formula, system, method, remark, valence band offset relative to the wurtzite phase (anion-aligned) [eV], ΔEc relative to wurtzite (anion-aligned) [eV]
zinc blende AlN with Ca on 4.17% of the cation sites and Ge on 4.17% of the cation sites, "stress-free, one quasi-random Al44Ca2Ge2N48 cell", HSE06 on r2SCAN+rVV10 geometries, not checked against measurements, 0.59, -0.88
Li/Y co-doped rocksalt ZnO with 8.33% Li and 8.33% Y on the cation sites, "stress-free, one quasi-random Zn40Li4Y4O48 cell", HSE06 on r2SCAN+rVV10 geometries, not checked against measurements, -0.10, 0.35
zinc blende GaN with Mg on 12.5% of the cation sites and Mo on 4.17% of the cation sites, "stress-free, one quasi-random Ga40Mg6Mo2N48 cell", HSE06 on r2SCAN+rVV10 geometries, not checked against measurements, 0.18, -0.15
layered hexagonal (held flat) AlN with Li on 2.08% of the cation sites and Ti on 4.17% of the cation sites, "stress-free, one quasi-random Al45Ti2LiN48 cell", HSE06 on r2SCAN+rVV10 geometries, not checked against measurements, 0.44, -0.09
zinc-blende phase of Al0.75Sc0.25N in which titanium substitutes for 8.33% of the cations and carbon for 8.33% of the anions, "stress-free, one quasi-random Al32Sc12Ti4C4N44 cell", HSE06 on r2SCAN+rVV10 geometries, not checked against measurements, -0.28, -0.62
"lanthanum-doped rocksalt ZnO, dopant site fraction 4.17%, compensating cation-vacancy site fraction 2.08%", "stress-free, one quasi-random Zn45La2O48 cell", HSE06 on r2SCAN+rVV10 geometries, not checked against measurements, 0.01, 0.21
"Al0.67Sc0.33N in the flat-layer P6_3/mmc-type hexagonal structure (planarity imposed), with Zn on 8.33% and Si on 8.33% of cation sites", "stress-free, one quasi-random Al24Sc16Si4Zn4N48 cell", HSE06 on r2SCAN+rVV10 geometries, not checked against measurements, 0.75, -0.34
B3-type Zn0.67Mg0.33O:Sc with cation-site occupancies of 12.5% Sc and 6.25% compensating vacancies, "stress-free, one quasi-random Zn23Mg16Sc6O48 cell", HSE06 on r2SCAN+rVV10 geometries, not checked against measurements, -0.38, -0.14